Compound & Functional & W-S distance (new bond in the first product) [Å] & W-S Mayer bond order (new bond in the first product) & Hirshfeld charge on the W in the first product [e] & H-Cl distance (new bond in the second product) [Å] & H-Cl Mayer bond order (new bond in the second product) \\
\hline
gas-phase proton-transfer reaction WO$_{2}$Cl$_{2}$ + CH$_{3}$SH → WO$_{2}$(CH$_{3}$S)Cl + HCl & ωB97X-D3(BJ) & 2.29 & 1.22 & 0.71 & 1.28 & 0.99 \\